HfZr2Cu (P4/mmm), +1.6% biaxial strain in the (001) plane
functional: HSE06
lowest Γ-point phonon frequency excluding acoustic modes (imaginary reported as negative): 98.04 cm^-1

HfMo3 (P4/mmm)
functional: HSE06
lowest Γ-point phonon frequency excluding acoustic modes (imaginary reported as negative): 146.5 cm^-1

Zn4MgS3Te2 (R3m, rhombohedral)
functional: r²SCAN
lowest Γ-point phonon frequency excluding acoustic modes (imaginary reported as negative): 27.94 cm^-1

Sn2Ge2PAs3 (C2, monoclinic)
functional: PET-OMAD-S (machine-learned potential)
lowest Γ-point phonon frequency excluding acoustic modes (imaginary reported as negative): 49.62 cm^-1

chalcopyrite ZnGeAs2 (I-42d)
functional: WC
lowest Γ-point phonon frequency excluding acoustic modes (imaginary reported as negative): 62.42 cm^-1

LaCoSi (I41md), on the lattice of LaPdSi
functional: MACE-MPA-0 (machine-learned potential)
lowest Γ-point phonon frequency excluding acoustic modes (imaginary reported as negative): 51.08 cm^-1

TiSeTe (P3m1, trigonal), constrained to the MnSeTe lattice
functional: r²SCAN+rVV10
lowest Γ-point phonon frequency excluding acoustic modes (imaginary reported as negative): 122.2 cm^-1

ZnCdCaS3 (Cm, monoclinic)
functional: r²SCAN+D3(BJ)-ATM
lowest Γ-point phonon frequency excluding acoustic modes (imaginary reported as negative): 51.28 cm^-1
orientationally averaged electronic relative permittivity εr,∞: 4.702
n∞ (orientational average): 2.168

LaMnAsO6 (P312)
functional: PET-OMat-S (machine-learned potential)
lowest Γ-point phonon frequency excluding acoustic modes (imaginary reported as negative): 107.8 cm^-1

Zn2Mg2OTe3 (Cm, monoclinic)
functional: GGA-PBEsol
lowest Γ-point phonon frequency excluding acoustic modes (imaginary reported as negative): -154.5 cm^-1

NbSi2 (niobium disilicide) (Cmcm, orthorhombic)
functional: PET-OMAD-S (machine-learned potential)
lowest Γ-point phonon frequency excluding acoustic modes (imaginary reported as negative): 120.1 cm^-1

PbNb2O6 (lead niobate) (C2/m, monoclinic)
functional: GGA-PBEsol
lowest Γ-point phonon frequency excluding acoustic modes (imaginary reported as negative): 54.54 cm^-1
orientationally averaged electronic relative permittivity εr,∞: 5.252
n∞ (orientational average): 2.292
experimental value: PbNb2O6 (changbaiite, R3m): refractive index 2.485 (at 589 nm, in the basal plane)